Computed values

cubic RuNi₃Sc₄ (Im3̄m, cubic)
functional: DFT-r2SCAN
mean atomic volume: 15.8 Å³ per atom